| Compound | Functional | ΔE_g(ZPR) [meV] | E_g(300 K) − E_g(static) [meV] | Slope of E_g(T) at T ≈ 300 K [meV/K] |
|---|---|---|---|---|
| 4H-carborundum | PBEsol's harmonic phonons, and in part a learned potential's expansion of a structure that it relaxed and DFT didn't | -189 | -221 | -0.223 |